compound & system & functional & remark & segregation energy from a substitutional site in bulk Mo (negative if bound) [eV] \\
\hline
Sc at the Σ13 (431)[-111] symmetric tilt grain boundary in bcc Mo & substituting for Mo 2.9 Å from the boundary plane, one solute atom per 1.01 nm² & r2SCAN & this method missed its lab check & 0.15 \\